DFT results

alpha-cristobalite SiO2 (101) surface carrying 4.9 × 10¹⁴ single silanols/cm², band of the Ru-C stretch of CH bonded to two C and Ru (one mode per cell) at the reacting site before the step O-Ru(C5H5)* + H2O → O-Ru(OH)* + CpH (earlier: RuCp2 binds at O-H and loses Cp as CpH), computational cell 1.6 nm² in area; rev-vdW-DF2 (remark: not checked against measurements; less sure, as it couples to atoms that were held); infrared intensity (per cell, field normal to the surface): 0.4 km/mol